| Crystal | Symmetry | Functional | Result |
|---|---|---|---|
| EuMnO<sub>2</sub> (europium manganese oxide) | P4/mmm | DFT-r2SCAN | magnetization M 0.77 μB per atom |
| Mg<sub>3</sub>NiAs<sub>2</sub> (magnesium nickel arsenide) | P-3m1 | DFT-HSE06 | calculated energy band gap 0.31 eV |